Calculated properties

We ran HSEsol on Al on Zn's site next to a vacancy of Zn in wurtzite ZnO (space group P63mc) (in its lowest form at each charge) (remark: not checked against measurements) and found that its algebraically smallest eigenvalue of P<sub>ij</sub>, the elastic dipole tensor, in the 0 charge state (positive if the crystal expands) is -2.1 eV, its second-largest principal component of the elastic dipole tensor for charge state 0 (positive if the defect expands the lattice) is -1.8 eV and its largest principal value of the elastic dipole tensor in charge state 0 (positive for lattice expansion) is 0.1 eV.
When the gas-phase dissociative electron attachment e⁻ + ReO3Me → ReO2Me⁻ + O is calculated with PBE0-D3(BJ)//ωB97X-D3(BJ) (remark: not checked against measurements), the E<sub>th</sub> (thermochemical, 0 K) is 4.46 eV.
We ran r2SCAN on r2SCAN+rVV10 geometries on a vacuum-separated HfO<sub>2</sub> (010) slab containing 8 cation planes and constructed from the nonpolar orthorhombic structure (space group Pbcn) (bare slab, Miller indices for a 4.9 × 5.7 × 5.2 Å cell) (remark: not checked against measurements) and found that its surface energy per unit area (mean of both faces) is 1.53 J m-2, its total energy relative to the bulk m-phase (P21/c) is 397.4 meV per cation, its ΔE<sub>bulk</sub> of the parent phase relative to the m-phase (P21/c) is 92.7 meV per cation and its abs. face-to-face vacuum-level offset is 0.00 eV.
We ran r2SCAN+rVV10 on Hf(NMe2)4 adsorbed on bare Mo(110) (coverage 0.89 per nm², intact) and found that its surface deformation energy is 0.39 eV, its ΔE<sub>def</sub> of the adsorbate is 1.46 eV, its ΔE<sub>int</sub> of the deformed adsorbate and slab is -5.52 eV and its nonlocal dispersion contribution to the adsorption energy is -1.36 eV.
When gaseous IrOBr⁻ (doublet, anion of: bromooxoiridium) is calculated with ωB97M-V//ωB97X-D3(BJ) (remark: a ground state's spin is unsure), the electronic energy of the quartet relative to the doublet is 0.02 eV.
We ran ωB97M-V//ωB97X-D3(BJ) on gaseous Ta(GeH3)Cl4 (name: tetrachloro(germyl)tantalum) (remark: not checked against measurements) and found that its vertical ionization potential is 9.55 eV, its adiabatic ionization energy (rearranged cation) is 7.98 eV, its electron affinity (vertical) is 2.14 eV, its adiabatic EA is 2.55 eV and its VDE of the anion is 2.94 eV.
We ran LC-ωPBE-D3(BJ)/SMD//B3LYP-D4 on the aqueous cleavage of the Si-C bond of Si(OSiH3)(OH)2-CH3 (a cluster model of a low-k organosilicate) by F⁻ (3 further explicit waters, etchant at 1 mol/L, associative path) (remark: this method missed its lab check; the change with temperature is unreliable) and found that its log10(k<sub>Eyring</sub>/s⁻¹) per bond at 80 °C with 1 mol/L etchant is -15.4.
We ran ωB97M-V//ωB97X-D3(BJ) on gaseous SnCl2(NH3) (name: amminedichlorotin) and found that its Sn(5p) character of the attached electron's orbital after anion fragmentation is 88 %, its Cl(3p) character of the attached electron's orbital after anion fragmentation is 9 % and its r.m.s. radius of the captured electron's orbital in the anion after dissociation is 2.1 angstrom.
We ran PBEsol on a 4-atom Ir cluster on monolayer 1T-PtSe2 (lowest form found, unreacted with the surface) (remark: the same calculation in r2SCAN+rVV10 missed its lab check; a much lower form may have been missed; rests on an intact structure that is metastable against reacting with the surface) and found that its energy gain per atom on clustering of isolated adatoms (positive if clustering is favourable) is 1.79 eV, its single-atom removal energy, referenced to an isolated adatom on the surface is 3.24 eV, its energy per metal atom referenced to the bulk phase of the metal is 2.83 eV, its per-atom atomisation energy of the adsorbed cluster into gas-phase atoms, leaving the clean slab is 5.55 eV and its fragmentation energy into adsorbed clusters of 2 and 2 atoms is 4.24 eV.
We ran harmonic transition-state theory on RPBE//rev-vdW-DF2 on NH<sub>3</sub>* decomposition to NH<sub>2</sub>* and H* on the (111) face of rhodium carrying 1.9 acetylacetonate groups per square nanometer (1.57 nm² cell, acac: acetylacetonate) (remark: any barrier to entering the layer is left out) and found that its log10(s<sub>r</sub>) at 300 °C, with s<sub>r</sub> the reactive sticking coefficient without blocking by the layer is -10.7.
When the Zn(C<sub>2</sub>H<sub>5</sub>)F/Ir(111) adsorption system is calculated with optB88-vdW//rev-vdW-DF2 (remark: the same calculation in rev-vdW-DF2 missed its lab check; some starts fell apart, so it may be short-lived), the adsorption energy E<sub>ads</sub> (negative = bound) is -1.39 eV and the formation energy referenced to solid Zn and gas-phase CH<sub>4</sub>, HF and H<sub>2</sub> is 0.30 eV.
When the reaction NH* + O* → OH* + N* on Ni(111) is calculated with r2SCAN+rVV10//rev-vdW-DF2 (remark: not checked against measurements), the reaction energy with each species adsorbed separately is 0.40 eV.